Simulation summary

Crystal	System	Functional	Remark	Bader charge of the reacting O atom at the transition state [e]	Bader charge of the reacting Si atom at the transition state [e]	Bader charge of the reacting F atom at the transition state [e]	Bader charge of the reacting N atom at the transition state [e]
OH-terminated SiO2(101) (α-cristobalite, single silanols, 4.9 OH nm⁻²)	etch step (*O)SiF2(CH3) + HF(g) + NH3(g) → *OH + NH3(g) + SiF3(CH3)(g) (HF breaking the last Si-O back bond, with NH3 as the proton's relay), simulation box with 1.63 nm² in-plane area	r2SCAN+rVV10	the saddle covers only a later part of the step; charges from the smooth valence density	-1.52	3.14	-0.85	-1.30